First-principles data

ScZrAu₆ [P4/mmm, no. 123]
functional: r²SCAN
volume: 19 Å³/atom